When Rb2In2PbSn in P4mm (shear strain of +1.8% between the [001] and [110] directions) is calculated with DFT-HSE06, the computed E_gap is 0.0 eV. When ZrTi3N2 in Amm2 is calculated with optB86b-vdW, the formation energy from the elements is -1.4 eV per atom. We ran PET-OMat-S (machine-learned potential) on HfIrCu in Cmcm (remark: without LO-TO splitting) and found that its ω_max(Γ) is 240 cm^-1. When HfTi2InC in P4/mmm is calculated with SOGGA, the bulk modulus K is 160 GPa. When SrAg2SiSTe3 in Cm is calculated with BEEF-vdW, the formation energy from the elements is -0.6 eV per atom. When NaAlS2 in C2/c (at the lattice parameters of InAlS2) is calculated with DFT-HSE06, the minimum optical phonon frequency ω_min at the Γ point (imaginary modes negative) is 29.90 cm^-1. We ran BEEF-vdW on PdCu2Sn4 in R-3m and found that its formation energy from the elements is -0.1 eV per atom. We ran DFT-r2SCAN on TaW2Ti in Imm2 and found that its formation energy from the elements is -0.1 eV per atom. We ran DFT-r2SCAN on V4Ta in R-3m and found that its ρ is 8.960 g/cm^3, its mean nearest-neighbor separation is 2.576 Å, its a-axis lattice constant is 4.311 Å, its cell parameter along the c axis is 13.29 Å and its ⟨d⟩ from the Ta site to its 8 NNs is 2.677 Å. When La2AgSn in Fm-3m is calculated with r2SCAN-L, the formation energy from the elements is -0.6 eV per atom. We ran DFT-HSE06 on ordered Mg0.25Hg0.25Zn0.5S in R3m and found that its formation energy from the elements is -0.9 eV per atom. When Sn3Si5GeC3 in Cm (+3% biaxial strain in the (001) plane, other dimensions held) is calculated with DFT-PBEsol, the minimum optical phonon frequency ω_min at the Γ point (imaginary modes negative) is 96.25 cm^-1. When K5PS in P4/mmm is calculated with DFT-r2SCAN, the formation energy from the elements is -0.7 eV per atom. We ran HISS on Pd2CuSn4 in R-3m (at 1 GPa) and found that its DOS near E_F (about ±0.2 eV) is 0.269 states/eV per atom. When ordered Ga2Te0.5Se2.5 in P1 is calculated with DFT-PBEsol, the atomic volume is 25 Å³ per atom. We ran DFT-HSE06 on BaPtZn2Si in I4mm and found that its minimum optical phonon frequency ω_min at the Γ point (imaginary modes negative) is 84.23 cm^-1. We ran DFT-PBEsol on FeAu7 in Fm-3m (remark: not the ground state) and found that its bulk modulus K is 170 GPa. We ran MS-PBEl on BaRuRhP2 in I-4m2 and found that its DOS near E_F (about ±0.2 eV) is 0.328 states/eV per atom. When AuIn2Sn in I-4m2 is calculated with DFT (LDA), the computed E_gap is 0.0 eV. We ran PET-OMAD-S (machine-learned potential) on W2Nb in Cmcm (+2.4% (100) biaxial strain) (remark: without LO-TO splitting) and found that its ω_max(Γ) is 234 cm^-1. When Ru3Zn in P4/mmm (on the lattice of Co3Zn) is calculated with DFT-r2SCAN, the minimum optical phonon frequency ω_min at the Γ point (imaginary modes negative) is 188.3 cm^-1. When Ti2Al2CN in Imm2 is calculated with DFT (LDA), the formation energy from the elements is -0.7 eV per atom. When BeCdO2 in Pmn21 is calculated with DFT-r2SCAN (remark: doubtful: two programs disagree under PBEsol), the unit cell dimension b is 6.757 Å. We ran DFT-HSE06 on Cd4SSeTe2 in R3m and found that its computed direct gap E_g,dir is 0.905 eV.